DFT results

Crystal  Symmetry  System  measured  Method  Remark  Result
β-Si3N4  -  Al substituting for Si (Al_{Si}), Al doping level: 16.7%  undoped Si3N4 (amorphous): band gap 5.0 eV (stoichiometric)  HSE06+D3(BJ)  -  calculated widest gap near the Fermi level 4.677 eV; calculated gap between filled and empty levels 0.000 eV; largest spin moment on one atom 0.239 μB
K2NiF4-type CdRb2Cl4(100) slab  -  13.0 Å thick film  -  GGA-PBEsol  -  surface energy 0.17 J/m²
TiPI  P3m1  sheet, 4 layers  -  GGA-PBE  -  calculated band gap 0.00 eV
ordered Si0.5Ge0.5(010) slab  Ama2, No. 40  11.1 Å slab, dangling bonds saturated with H  -  PBE0@PBE  -  calculated smallest direct gap 2.382 eV
alpha-CsCl(110) slab  Pm-3m, No. 221  5.6 Å thick film  CsCl (Pm-3m): ionisation energy 7.71 eV (photoelectric threshold)  RPBE  -  ionization potential 5.25 eV
H5As3O10  P-1, No. 2  neutral O vacancy (V_{O}) (site 2 of 5), pure-element reservoirs, 36-atom supercell  -  MACE-MPA-0+D3(BJ) (machine-learned potential)  -  defect formation energy 3.13 eV
ScIn3Al2N6  P3m1  neutral In vacancy (site 2 of 3), 36-atom cell  -  GGA-PBEsol  -  net spin moment of the cell 2.991 μB; largest spin moment on one atom 0.499 μB
Ge6TeS5  -  two-dimensional structure  -  GGA-PBE  -  energy of mixing from GeTe and GeS as such sheets 14.59 meV/atom
Cd5S2SeTe2  Cm, No. 8  neutral Te vacancy (V_{Te}) (site 1 of 2), pure-element reservoirs, 30-atom supercell  -  GGA-PBEsol  -  defect formation energy 2.01 eV
Ga2In2Se3Te  R3m, No. 160  As substituting for Se (As_{Se}) (site 1 of 3), site fraction 1/12  -  PBE+D3  -  calculated gap between filled and empty levels 0.000 eV
Ag2GeO3(100) slab  Pmmn, No. 59  9.1 Å thick film  -  GGA-PBEsol  doubtful  density of states within about 0.2 eV of the Fermi level 0.102 states/eV per atom
InSb(110) slab  -  18.2 Å thick film  electron affinity 4.59 eV (single crystal, (110) face, photoelectric threshold minus gap)  LDA  -  electron affinity 4.32 eV